Simulation summary

Crystal, Case, Theory, Remark, Isotropic hyperfine coupling A_iso of the ⁷³Ge nucleus [MHz], Anisotropic ⁷³Ge hyperfine coupling constant b (A∥ = a + 2b) [MHz]
α-Ge, "C_Ge-V_Ge, at the measured lattice, charge -1, spin 1/2, about Cs symmetry, nucleus: Ge with 1 C at 1.99 Å and 3 Ge at 2.48 to 2.51 Å, 1.99 Å from the atom with the most spin, mean of 3 alike", DD-PBE0 on HSE06 geometries, sensitive to the k-mesh; the isotropic part lacks core polarization, 7.71, -0.21